Computed values

GaSb (P4/nmm)
functional: rev-vdW-DF2
density: 6.700 g/cm³
mean distance to the nearest neighbour: 3.074 Å
lattice constant a: 3.208 Å
lattice constant c: 9.221 Å
mean distance from the Ga site to its 12 nearest neighbours: 3.119 Å
measured: GaSb (F-43m): density = 5.6 g/cm³ (solid at its melting point)

B$_3$N$_2$As (C2/m)
functional: rev-vdW-DF2
density: 3.789 g/cm³
mean distance to the nearest neighbour: 1.580 Å
lattice constant a: 12.50 Å
lattice constant b: 2.575 Å
lattice constant c: 8.518 Å
β of the conventional cell: 120.0 °